{"formula": "orthorhombic Hg7O3Cl2", "sg": "Pbcm", "case": "ε_biax = +2% in the (001) plane", "xc": "CHGNet 0.3.0 (machine-learned potential)", "remark": "without LO-TO splitting", "highest zone-center phonon [cm⁻¹]": 435}
{"formula": "tetragonal Co9ZnGa2", "sg": "P4/mmm", "case": "ε_biax = -1.5% in the (001) plane", "xc": "TM", "magnetic moment [μB per atom]": 1.08}